{"formula": "RaAlBO3F2", "sg": "P-62c", "xc": "an optimally tuned hybrid with spin-orbit coupling", "theoretical VBM–CBM gap [eV]": 9.70}
{"formula": "ScKGe2O6", "sg": "C2/c", "xc": "G0W0 with spin-orbit coupling", "theoretical VBM–CBM gap [eV]": 6.60}
{"formula": "LaBi3Te6 (lanthanum bismuth telluride)", "sg": "R3m", "xc": "HSE06 hybrid DFT", "remark": "without spin-orbit coupling", "theoretical VBM–CBM gap [eV]": 0.99}
{"formula": "Zn3BeTe4", "sg": "I-42m", "xc": "G0W0 with spin-orbit coupling", "theoretical VBM–CBM gap [eV]": 2.83}
{"formula": "ordered MgSe0.2S0.8", "sg": "R-3m", "xc": "HSE06 hybrid DFT", "theoretical VBM–CBM gap [eV]": 2.93}
{"formula": "A15 SnZr3", "xc": "r2SCAN meta-GGA", "theoretical VBM–CBM gap [eV]": 0.00, "experiment": "band gap 0 eV (A15, a metal, no gap)"}
{"formula": "B-Ho2O3", "xc": "r2SCAN meta-GGA", "remark": "4f levels left out", "theoretical VBM–CBM gap [eV]": 4.63, "experiment": "Ho2O3 (Ia-3): band gap 5.3 eV"}
{"formula": "K2S3 (potassium sulfide)", "sg": "Cmc2_1", "xc": "HSE06 hybrid DFT", "theoretical VBM–CBM gap [eV]": 2.36}